DFT results

| crystal | space group | system | method | remark | substitution energy [eV] |
|---|---|---|---|---|---|
| V3Ir5 | Amm2 | Pd substituting for Ir (site 2 of 3), 1 in 20 | DFT (r2SCAN) | - | 0.61 |
| A15 IrNb<sub>3</sub> | - | iridium-site tantalum (Ta<sub>Ir</sub>), 1 in 8 | SevenNet-0 (machine-learned potential) | - | 1.21 |
| Ti3Ir2Sn3 | P-62m | W substituting for Ti, 1 in 9 | DFT (LDA) | doubtful: it includes the strain energy of another functional's geometry | 1.97 |
| Ti2NbSi2 | P4/mbm | Zr substituting for Ti, 1 in 12 | DFT-PBEsol | - | 0.02 |
| MAX-phase GaMo<sub>2</sub>C | - | molybdenum-site lithium (Li<sub>Mo</sub>), 1 in 16 | DFT-PBEsol | - | -0.07 |
| La<sub>2</sub>RuNi<sub>3</sub>Si<sub>4</sub> (lanthanum ruthenium nickel silicide) | P-4m2, No. 115 | ruthenium-site iron (Fe<sub>Ru</sub>), 1 in 4 | DFT (r2SCAN) | - | 1.39 |
| ordered In0.25Ga0.25Al0.5P | I-4 | Ge_Al defect (site 2 of 2), 1 in 10 | DFT (r2SCAN) | - | 2.47 |
| intermetallic PtPd<sub>9</sub>Bi<sub>2</sub> | P4/mmm, No. 123 | palladium-site nickel (Ni<sub>Pd</sub>) (site 2 of 4), 1 in 18 | PET-OMat-S (machine-learned potential) | - | 0.69 |
| Rb2PdO2 | Immm | F substituting for O, 1 in 14 | SevenNet-0+D3(BJ) (machine-learned potential) | - | -1.28 |
| intermetallic ScZrRuIr | F-43m, No. 216 | scandium-site niobium (Nb<sub>Sc</sub>), 1 in 8 | r²SCAN+SOC | - | 1.74 |
| Sr2PbO4-type cadmium orthostannate | - | tin-site germanium (Ge<sub>Sn</sub>), 1 in 4 | r²SCAN+rVV10 | - | 0.38 |
| Ba<sub>3</sub>SrPt<sub>2</sub>O<sub>9</sub> (barium strontium platinum oxide) | P-3m1, No. 164 | barium-site calcium (Ca<sub>Ba</sub>) (9-fold site), 1 in 6 | DFT (r2SCAN) | - | 1.01 |
| Rh2Pd | I4/mmm | Ru substituting for Rh, 1 in 18 | r²SCAN+rVV10 | - | 0.02 |
| MgRhF<sub>6</sub> (magnesium rhodium fluoride) | R-3, No. 148 | rhodium-site antimony (Sb<sub>Rh</sub>), 1 in 4 | DFT (r2SCAN) | doubtful | -4.59 |
| LaSbP<sub>2</sub> | Cm, No. 8 | lanthanum-site calcium (Ca<sub>La</sub>), 1 in 9 | DFT (r2SCAN) | - | 1.51 |
| silver selenate (Ag<sub>2</sub>SeO<sub>4</sub>) | Fddd, No. 70 | silver-site zinc (Zn<sub>Ag</sub>), 1 in 8 | hybrid DFT (HSE06) | doubtful: it includes the strain energy of another functional's geometry | -0.30 |